Crystal; System; Functional; Remark; Result
step in which adsorbed MoO2I2 and adsorbed B react to give adsorbed MoO2I and adsorbed BI on Mo(110); -; harmonic transition-state theory on optB88-vdW//rev-vdW-DF2; "the same calculation in rev-vdW-DF2 missed its lab check on barriers; a bond is so stretched that an adsorbate may be little more than its pieces"; log10 of the backward rate constant in s⁻¹ (300 °C, per site at unit coverages) 8.4
dissociation of adsorbed Si2H6 into 2 adsorbed SiH3 on Ru(0001) at a Si precoverage of 11.8 nm⁻²; 1.02 nm² cell; harmonic transition-state theory on rev-vdW-DF2; "this method missed its lab check on clean surfaces' barriers; the surface itself rearranges; the layer rearranges into a lower form than its reference; the layer has a lower arrangement that the search missed; a lower path, on which other bonds change too, may exist"; log10 of the backward rate constant in s⁻¹ (300 °C, per site at unit coverages) -8.7
reaction Co(PF3)* → Co* + PF3* on Al/Co-terminated CoAl(110); -; harmonic transition-state theory on optB88-vdW//rev-vdW-DF2; "the same calculation in rev-vdW-DF2 missed its lab check on barriers; the program warned about an electronic state; the saddle has no imaginary mode on a rigid slab; an earlier saddle may be higher; the saddle is mainly another motion than the bond's breaking"; log10 of the backward rate constant in s⁻¹ (300 °C, per site at unit coverages) 6.9
SiBr2* dissociation to SiBr* + Br* over the hexagonal MoSi2(10-11) surface with Si termination; -; harmonic transition-state theory on rev-vdW-DF2; "this method missed its lab check on barriers; the surface itself rearranges"; log10 of the backward rate constant in s⁻¹ (300 °C, per site at unit coverages) 6.3
SiClCH2CHCH2* → SiCH2CHCH2* + Cl* on Ni/Si-terminated NiSi(111); -; harmonic transition-state theory on rev-vdW-DF2; "this method missed its lab check on barriers; a pose that displaces a surface atom is lower"; log10 of the backward rate constant in s⁻¹ (300 °C, per site at unit coverages) 8.6
step in which adsorbed RhCl(PF3)2 and adsorbed Si react to give adsorbed Rh(PF3)2 and adsorbed SiCl on Rh(211); -; harmonic transition-state theory on RPBE//rev-vdW-DF2; "the barrier may be far too high, as the path may not begin at the reactant's lowest pose; only an estimate, as no saddle converged; further bonds break past the saddle"; log10 of the backward rate constant in s⁻¹ (300 °C, per site at unit coverages) -2.2
surface decomposition of Si3H8* to SiH3SiHSiH3* + H* on the Si termination of TiSi2(111) in the C54 phase; -; harmonic transition-state theory on RPBE//rev-vdW-DF2; it probably has a faster way to split; "log10 of the backward rate constant in s⁻¹ (300 °C, per site at unit coverages) 8.0; log10 of the reaction probability per collision from the gas (300 °C) -8.9"
reaction Mo((CH3)3CN)2(N(CH3)2)2(NH)* → Mo((CH3)3CN)2(N(CH3)2)(NH)* + N(CH3)2* on Mo/N-terminated β-Mo2N(001); -; harmonic transition-state theory on rev-vdW-DF2; "this method missed its lab check on barriers; the program warned about an electronic state"; log10 of the backward rate constant in s⁻¹ (300 °C, per site at unit coverages) -5.5
the reaction Si2H6* + Cl* → SiH3SiH2* + HCl* on Cu(111); -; harmonic transition-state theory on r2SCAN+rVV10//rev-vdW-DF2; the same calculation in rev-vdW-DF2 missed its lab check on barriers; log10 of the backward rate constant in s⁻¹ (300 °C, per site at unit coverages) 11.8
reaction Nb(N(CH3)2)* + H* → Nb* + HN(CH3)2* on Si-terminated NbSi2(10-12); -; harmonic transition-state theory on rev-vdW-DF2; "this method missed its lab check on barriers; the surface itself rearranges"; log10 of the backward rate constant in s⁻¹ (300 °C, per site at unit coverages) 6.1